Ba3Cr2O8 [R-3m]; HSE06; largest spin moment on one atom: 1.018 μB
Cr2Se2ClI [Pmm2], two-dimensional crystal, 2 ML; r²SCAN+rVV10; largest spin moment on one atom: 3.018 μB
(10-10)-oriented TlCoCl3 surface [P63/mmc], thickness t = 5.9 Å; r2SCAN; largest spin moment on one atom: 2.624 μB
Na2ScCrO4 [P2/m]; r²SCAN+rVV10; largest spin moment on one atom: 2.596 μB
NaFeGe2O6 [C2/c], (001) surface, 10.5 Å film; r²SCAN+rVV10 (remark: not the ground state); largest spin moment on one atom: 3.979 μB
Ba2NiF6 [P-3m1]; LDA+U; largest spin moment on one atom: 1.725 μB; vs experiment: Ba2NiF6 (tetragonal, I4/mmm): ordered moment 1.9 μB (for Ni, 4.2 K)
ordered Ge0.8Si0.2 [I41/amd], neutral vacancy on the silicon sublattice, 50-atom simulation cell; WC; largest spin moment on one atom: 0.000 μB
K2BaMnV2O8 [P-3m1], neutral vacancy on the vanadium sublattice, 28-atom simulation cell; r²SCAN+rVV10 (remark: doubtful: the result may have an error that comes from the set-up or the analysis); largest spin moment on one atom: 2.895 μB